Compound	Symmetry	Theory	Formation energy per atom [eV per atom]
Ta₂Ge₃	I4/mmm, #139	DFT (LDA)	-0.1